According to r2SCAN+rVV10, an N atom (in C8H19MoN2O; bonded to C and Mo; accepting an H bond from O) of the adsorbed product of the step O-Mo(NtBu)2(NMe2)* + H2O → O-Mo(NtBu)2(OH)* + HNMe2 (earlier: Mo(NtBu)2(NMe2)2 binds at O-H and loses NMe2 as HNMe2) on (101) face of alpha-cristobalite SiO2 carrying 4.9 hydroxyls per square nanometre as single silanols (adsorbate coverage of 0.61 per nm²) (remark: the product may have lower forms) has a bond length N-C of 1.45 Å, a bond length N-Mo of 1.75 Å, a hydrogen-bond length from H to its acceptor (accepted from O) of 2.20 Å and a height above the adsorbate-free surface's top heavy atom of 2.1 Å.

According to PBEsol (partly with r2SCAN force constants) + T-matrix and Boltzmann transport, platinum at a substitutional site (Pt_C) in diamond (C) (net charge +2 per defect, number density 1 x 10^20/cm^3, scattering by free charge carriers excluded) (remark: the same calculation in r2SCAN missed its lab check on dopants that give free carriers; from a small supercell, whose images affect the defect strongly) has a lattice thermal conductivity at 300 K (free paths limited by boundaries to 20 nm) of 64.7 W/(m K), a lattice thermal conductivity at 300 K (free paths limited by boundaries to 100 nm) of 179 W/(m K) and a lattice thermal conductivity at 300 K (free paths limited by boundaries to 1000 nm) of 345 W/(m K).

At the r2SCAN+rVV10 level, tetragonal (P42/nmc) Hf0.5Zr0.5O2 with La on 6.25% of the cation sites and compensating vacancies on 1.56% of the O sites (stress-free, one quasi-random Hf15Zr15La2O63 cell) (remark: this method missed its lab check; the tetragonal cell is distorted, and is tetragonal only on average; the atoms moved further after the cell was relaxed, which leaves some stress) shows a mean static permittivity (at fixed strain) of 47.2, a lowest principal static permittivity (at fixed strain) of 23.8, a middle principal static permittivity (at fixed strain) of 41.6 and a highest principal static permittivity (at fixed strain) of 76.1.

According to LAK on r2SCAN geometries, the O atom (of those within 4 Å) whose 1s level changes most at an O vacancy (charge 0) in amorphous InGaZnO_x (In/Ga/Zn molar ratio 3/1/1) (remark: such values missed their lab check; a learned potential made the glass; some sites may ionize in a larger cell; some sites include a lasting rearrangement of the glass) has a size of the quadrupole coupling C_Q of ¹⁷O (mean over 16 sites) of 2.86 MHz, a size of the quadrupole coupling C_Q of ¹⁷O (lowest of 16 sites) of 0.90 MHz, a size of the quadrupole coupling C_Q of ¹⁷O (highest of 16 sites) of 4.95 MHz, a scatter (1σ) of the size of the quadrupole coupling C_Q of ¹⁷O (over 16 sites) of 1.28 MHz, a size of the quadrupole coupling C_Q of ¹⁷O (mean over the 3 sites where it's bonded to 3 In) of 4.46 MHz and a size of the quadrupole coupling C_Q of ¹⁷O (mean over the 3 sites where it's bonded to 3 In and 1 Ga) of 2.30 MHz.

According to r2SCAN, the carbon-phosphorus pair (C_Si–P_Si) in beta-N4Si3 (charge -3, C1 symmetry, local vibrational mode: the highest of 5 found about its light atoms, mainly a stretch of N-P) (remark: the defect has a further local mode, which wasn't calculated; further local modes may be missing) has an isotope shift of the harmonic wavenumber (¹⁵N in place of ¹⁴N at an N 1.53 Å from the defect's P) of -37.3 cm-1.

According to RPBE, Rh_4 cluster adsorbed on W(110) (most stable structure located, not reacted with the substrate) (remark: the same calculation in r2SCAN+rVV10 missed its lab check) has a binding energy per atom against isolated adatoms (positive if bound) of 0.08 eV, an energy to detach one atom as an isolated adatom of 0.21 eV, an energy per atom relative to the bulk metal of -0.85 eV, a binding energy per atom against free atoms (positive if bound) of 5.84 eV and an energy to split into adsorbed clusters of 2 and 2 atoms of 0.37 eV.

According to LC-ωPBE-D3(BJ)/SMD//B3LYP-D4, acid hydrolysis of the Si–N bond in the SiCN cluster model Si(OH)3-NHCH3 by aqueous H3O⁺ (with 3 extra explicit water molecules and 1 M etchant, via an associative route) (remark: this method missed its lab check; ωB97M-V's Si-N barriers are far below those from measured etch rates) has a Gibbs energy barrier at 25 °C (largest rise from the reactants or any minimum reached first) of 36.1 kJ/mol and a log10 of the Eyring rate per bond in s⁻¹ (25 °C, 1 mol/L of etchant) of 6.5.

According to scalar-relativistic MP2, the Ta + Tl system (two neutral atoms in free space) (lowest state found, referenced to the free atoms) (remark: not checked against measurements) has an interaction energy (0.9 Å apart) of 535.3 eV, an interaction energy (1 Å apart) of 331.2 eV and an interaction energy (1.1 Å apart) of 210.4 eV.

According to HSE06, Fe on Hf's site in monoclinic HfO2 in P21/c (net spin 6 μB at charge +2 and 5 μB at charge +1) (remark: the same atoms are lower as another defect; the spin is unsure; the host also self-traps holes; such barriers missed their lab check, and real ones can be far lower) has a classical capture barrier from the configuration-coordinate curves (hole capture at charge +1) of 0.15 eV.

According to r2SCAN-D4//PBE0-D3(BJ), the gas-phase reaction ReEt(CO)5 → Re(CO)5 + Et has a bond dissociation enthalpy at 298 K of 186.9 kJ/mol.

At the rev-vdW-DF2 level, the reaction H2* → 2 H* on Ni/Si-terminated NiSi(111) precovered with 5.2 H per nm² (in-plane cell area 1.16 nm²) (remark: the layer rearranges into a higher form than its reference, and a lower one may exist; the search may have missed a lower arrangement of the layer) shows a H-H distance in the transition state (breaking bond) of 1.43 Å, a magnitude of the transition state's imaginary frequency (rigid slab) of 745 cm-1, a net Bader charge on the adsorbate in the transition state of -0.16 e and a zero-point correction to the forward barrier of -0.10 eV.

According to rev-vdW-DF2, the reaction Al(CH3)* → Al* + CH3* on Al/Sc-terminated Al3Sc(111) precovered with 9.5 C per nm² (1.16 nm² cell) (remark: this method missed its lab check on clean surfaces' barriers; the surface itself rearranges; the layer rearranges into a higher form than its reference, and a lower one may exist; the layer has a lower arrangement that the search missed; the barrier may be far too high, as the path may not begin at the reactant's lowest pose; may include a further rebuilding of the surface; the top lies below the separated reactants or products) has an activation barrier from the adsorbed reactant of 0.81 eV.

According to LDA, antipolar HfO2 (orthorhombic, Pbca, No. 61) with site occupancies of 3.12% Sc (cation) and 1.56% F (anion) (zero external stress, random alloy modelled by one Hf31ScO63F SQS) (remark: not checked against measurements) has a shortest edge of the pseudocubic cell of 4.948 Å, a middle edge of the pseudocubic cell of 5.004 Å and a longest edge of the pseudocubic cell of 5.175 Å.

At the r2SCAN ΔSCF on r2SCAN+rVV10 geometries level, a surface O atom (bonded to Al, and to Mo of the adsorbate; 0.7 Å above the adsorbate-free surface's top heavy atom) beside intact adsorbed MoF6 on clean α-Al2O3(0001) (adsorbate coverage of 0.73 per nm²) (remark: its lab check passed, but had no case like this; partly dissociated, with a bond stretched by over 18%; at best metastable, as a reacted form is lower; a bond of the surface opens) shows an initial-state part of the O 1s shift (relative to the substrate's own line) of 2.59 eV.

At the r2SCAN+rVV10 level, monoclinic (P21/c) ZrO2 with Y on 6.25% of the cation sites and Ta on 6.25% of the cation sites (stress-free, one quasi-random Zr28Y2Ta2O64 cell) (remark: not checked against measurements) shows a mean optical permittivity of 4.88.

At the PBEsol level, the Ru(0001)/Cl/Ru(0001) sandwich (hcp Ru, 3.5 Cl atoms per nm²) (from bottom to top, no twist between close-packed directions) (remark: the same calculation in r2SCAN missed its lab check; an idealized interface; the parted faces rebuild; a lower structure may exist) shows a work of separation (at the weakest cut) of 3.78 J/m².